Computed values

- Pd2AuHg (Fm-3m): r²SCAN net magnetic moment 0.00 μB per atom
- NaAuIn2 (Cmcm): r²SCAN net magnetic moment 0.00 μB per atom
- Tb4TeS3 (P6_3/mmc): r2SCAN+rVV10 (remark: 4f moments left out) net magnetic moment 0.00 μB per atom
- PtGeTe (P213): r²SCAN net magnetic moment 0.00 μB per atom